* In-Zn-O in the amorphous phase (In:Zn at. ratio 5:1), In atom (bonded to 5 O; to 6 O without the defect; 3.52 Å from the defect) at an O vacancy holding one H (charge -1; as H on metal; the missing O was bonded to 3 In; nearest metals In at 1.9 Å, In at 2.0 Å, In at 3.4 Å, In at 3.5 Å and Zn at 3.5 Å): LAK on r2SCAN geometries (remark: such values missed their lab check, which had only other elements; a learned potential made the glass; it may ionize in a larger cell; metals trap two of the electrons, and in HSE06 such forms are almost never as stable as charge +1) ¹¹⁵In NMR quadrupolar coupling parameter C_Q -266 MHz
* amorphous mixed oxide of indium, gallium and zinc in the atomic proportions 2:3:1, In atom (with a share of the trapped electrons; neighbours O at 2.17, 2.17, 2.18 and 2.34 Å; nearest metal In at 2.80 Å; 4.26 Å from the defect) at an O vacancy holding one H (charge -1; as H on metal; the missing O was bonded to 3 In and 1 Ga; nearest metals Ga at 2.0 Å, In at 2.3 Å, In at 2.3 Å, In at 2.4 Å and Ga at 2.8 Å): r2SCAN (remark: such values missed their lab check, which had only other elements; a learned potential made the glass; it may ionize in a larger cell; metals trap two of the electrons, and in HSE06 such forms are almost never as stable as charge +1; includes a lasting rearrangement of the glass) ¹¹⁵In NMR quadrupolar coupling parameter C_Q -210 MHz, asymmetry ηQ of the quadrupole coupling tensor 0.66
* In-Ga-O in the amorphous phase (In:Ga at. ratio 2:1), In atom (bonded to 6 O; 3.97 Å from the defect) at interstitial H (charge -1; as H on metal; nearest metals In at 1.8 Å, In at 1.9 Å, In at 2.9 Å, In at 3.0 Å and Ga at 3.7 Å): HSE06 on r2SCAN geometries (remark: such values missed their lab check, which had only other elements; a learned potential made the glass; usually not the lowest form at this charge) ¹¹⁵In NMR quadrupolar coupling parameter C_Q 259 MHz
* amorphous mixed oxide of indium, gallium and zinc in the atomic proportions 2:1:3, In atom (bonded to 5 O at 2.09 to 2.25 Å), sample 4, generated by quenching, no defect introduced: r2SCAN with semicore states (remark: such values missed their lab check, which had only other elements; a learned potential made the glass; the sign means little, as η is near 1) ¹¹⁵In NMR quadrupolar coupling parameter C_Q 172 MHz
* amorphous mixed oxide of indium, gallium and zinc in the atomic proportions 3:2:1, In atom (bonded to 6 O at 2.08 to 2.50 Å), sample 6, generated by quenching, no defect introduced: r2SCAN with semicore states (remark: such values missed their lab check, which had only other elements; a learned potential made the glass) ¹¹⁵In NMR quadrupolar coupling parameter C_Q 267 MHz
* am-In2O3, In atom (bonded to 6 O at 2.06 to 2.28 Å), sample 7, generated by quenching, no defect introduced: r2SCAN with semicore states (remark: such values missed their lab check, which had only other elements; a learned potential made the glass) ¹¹⁵In NMR quadrupolar coupling parameter C_Q -172 MHz
* amorphous mixed oxide of indium, gallium and zinc in the atomic proportions 1:4:1, In atom (neighbours O at 2.05, 2.08, 2.12, 2.19 and 2.26 Å; nearest metal Zn at 3.04 Å; 2.79 Å from the defect) at an O vacancy (charge +2; the missing O was bonded to 2 In and 1 Ga; nearest metals In at 2.3 Å, Ga at 2.7 Å, In at 2.8 Å, Ga at 3.1 Å and Ga at 3.3 Å): r2SCAN (remark: such values missed their lab check, which had only other elements; a learned potential made the glass) ¹¹⁵In NMR quadrupolar coupling parameter C_Q 171 MHz, asymmetry ηQ of the quadrupole coupling tensor 0.31
* amorphous In-Ga-Zn oxide (In:Ga:Zn = 4:1:1), In atom (with a share of the trapped electrons; neighbours O at 2.10, 2.13, 2.18 and 2.47 Å; H at 2.29 Å; nearest metal In at 3.18 Å; 1.85 Å from the defect) at an O vacancy holding one H (charge -1; as H on metal; the missing O was bonded to 4 In; nearest metals In at 1.9 Å, In at 1.9 Å, In at 2.2 Å, In at 2.7 Å and In at 3.9 Å): r2SCAN (remark: such values missed their lab check, which had only other elements; a learned potential made the glass; it may ionize in a larger cell; metals trap two of the electrons, and in HSE06 such forms are almost never as stable as charge +1) ¹¹⁵In NMR quadrupolar coupling parameter C_Q 262 MHz, asymmetry ηQ of the quadrupole coupling tensor 0.07
* amorphous mixed oxide of indium, gallium and zinc in the atomic proportions 3:1:1, In atom (bonded to 6 O; 3.74 Å from the defect) at an O vacancy with one H 3.6 Å away (charge -1; as H on metal; the missing O was bonded to 3 In; the metals nearest to the vacant site are Ga at 1.7 Å, In at 1.7 Å, In at 2.3 Å, In at 3.1 Å and In at 3.1 Å): r2SCAN (remark: such values missed their lab check, which had only other elements; a learned potential made the glass; it may ionize in a larger cell; metals trap two of the electrons, and in HSE06 such forms are almost never as stable as charge +1) ¹¹⁵In NMR quadrupolar coupling parameter C_Q -213 MHz, asymmetry ηQ of the quadrupole coupling tensor 0.72